thermal ALD of CoSi<sub>2</sub> on Si-terminated CoSi<sub>2</sub>(111) using CoH(PF<sub>3</sub>)<sub>4</sub> and then SiH<sub>4</sub> (doses: 10 Pa for 2 s then 100 Pa for 10 s, with 5 s purges) was studied in a mean-field microkinetic model on RPBE//rev-vdW-DF2 (worse than guessing on published processes) (remark: this model missed its lab check; growth from the precursor alone may be false; no growth of CoSi2; that may be false, as this functional puts deposition too far uphill), where its net growth per cycle (GPC) of Co at 400 °C equals 0.00 atoms/nm² and its net growth per cycle (GPC) of Si at 400 °C equals 0.00 atoms/nm².

Within transition-state theory on ωB97M-V//r2SCAN+rVV10, the etch step (*O)2Si(OH)2 + HF(g) + HF(g) → (*O)2SiF(OH) + HF(g) + H2O(g) (HF replacing OH, with a second HF as the proton's relay) on hydroxylated α-quartz SiO<sub>2</sub>(0001) with 9.7 geminal silanols per nm² (surface area of 1.44 nm² per cell) (remark: r2SCAN+rVV10 missed its lab check on barriers; the products lie above the transition state) is found to have a log10 of the first-order rate constant in s⁻¹ for reaction of the adsorbed reactant at 25 °C of -1.3, a log10 of the first-order rate constant in s⁻¹ for reaction of the adsorbed reactant at 250 °C of 4.3 and a log10 of the first-order rate constant in s⁻¹ for reaction of the adsorbed reactant at 600 °C of 7.2.

An S atom (bonded to H and C, and to Zn of the surface; donating an H bond to O) of intact adsorbed EtSH on hydroxylated wurtzite ZnO(0001), with 5.6 bridging OH per nm² (coverage 0.92 per nm²) was studied in r2SCAN ΔSCF on r2SCAN+rVV10 geometries (remark: not checked against measurements; the slab has an unscreened polarization field; at best metastable, as a reacted form is lower; a bond of the surface opens), where its binding-energy shift ΔE<sub>b</sub> of the S 2p3/2 photoelectron peak from that of S bound to H and C in gas-phase EtSH equals -1.85 eV, its initial-state part of the S 2p3/2 shift (relative to S bonded to H and C in gaseous EtSH) equals -0.02 eV and its final-state (screening) part of the S 2p3/2 shift (relative to S bonded to H and C in gaseous EtSH) equals -1.83 eV.

Within HISS + transition-state theory with a kT/h prefactor, dangling bond on a germanium atom with two Ge and one O nearest neighbors, in the vicinity of the SiO<sub>2</sub>/Ge(001) interface (0.6 Å into the Ge from interface 1, total charge +1, reaction: Ge-H → bare Ge + H in a nearby bond) (remark: one path at one site in one model; a carrier stays in the bands, so the reacting atoms have another charge; not checked against measurements) is found to have a log10 of the ZPE-corrected forward rate constant in s⁻¹ at 125 °C of -13.3, a log10 of the ZPE-corrected forward rate constant in s⁻¹ at 400 °C of -2.4, a log10 of the ZPE-corrected reverse rate constant in s⁻¹ at 125 °C of 5.7 and a log10 of the ZPE-corrected reverse rate constant in s⁻¹ at 400 °C of 8.9.

An O atom (bonded to 1 In and 2 Ga; 3.87 Å from the defect) at an O vacancy (charge 0; the missing O was bonded to 1 In and 2 Ga; nearest metals Ga at 1.8 Å, In at 1.8 Å, Ga at 2.6 Å, Ga at 3.3 Å and Ga at 3.3 Å) in amorphous In-Ga-Zn oxide (In:Ga:Zn = 1:4:1) was studied in r²SCAN (remark: such values missed their lab check; a learned potential made the glass), where its ¹⁷O quadrupolar coupling constant C_Q equals 5.79 MHz and its quadrupolar asymmetry equals 0.14.

Within HSE, the Zn<sub>Ga</sub>-Li<sub>Ga</sub> complex in beta-Ga<sub>2</sub>O<sub>3</sub> (charge 0, spin 1/2, on the Ga site with 4 O at a mean 1.84 Å and the Ga site with 4 O at a mean 1.84 Å, about C1 symmetry, nucleus: O with 2 Ga at 1.87 to 1.98 Å and 1 Li at 1.93 Å, with the most spin) is found to have an isotropic ¹⁷O hyperfine constant A<sub>iso</sub> of -79.2 MHz, a ¹⁷O anisotropic hfi parameter (A∥ − a)/2 of -103 MHz, a ¹⁷O C<sub>Q</sub> of -8.72 MHz, a η<sub>EFG</sub> of 0.76, a net spin within the atom's Voronoi cell of 0.654 electrons and a s contribution to the site's PAW-sphere spin magnetisation of 0.014 electrons.

Within ωB97M-V//ωB97X-D3(BJ), the gas-phase dissociative electron attachment e⁻ + P(NH2)(OtBu)2 → P(OtBu)2⁻ + NH2 (remark: not checked against measurements) is found to have a thermodynamic energy threshold E<sub>thr</sub> at 0 K of 3.01 eV.

Within r2SCAN+rVV10//rev-vdW-DF2, the reaction SiH3CH3* → SiH2CH3* + H* on Co/Si-terminated CoSi(100) precovered with 13.7 Si per nm² (1.17 nm² cell) (remark: not checked against measurements; the slab's lower magnetic state isn't used) is found to have a ΔE<sub>rxn</sub> (species adsorbed separately) of -1.07 eV.